Calculated properties

SevenNet-l3i5 (machine-learned potential) gives RuPS (No. 14) a formation energy of -0.59 eV per atom.